First-principles data

The reaction ZnEt2 → ZnEt* + Et* (ZnEt2 = diethylzinc) at a full inhibitor layer of aniline (bound by aniline → C6H6N* + ½ H2; 4.5 per nm²) on clean (100) surface of TiN (1.78 nm² cell) was studied in r2SCAN+rVV10, where its reacting Zn-C distance at the transition state equals 2.64 Å, its reacting Zn-Ti distance at the transition state equals 3.11 Å and its reacting C-Ti distance at the transition state equals 2.26 Å.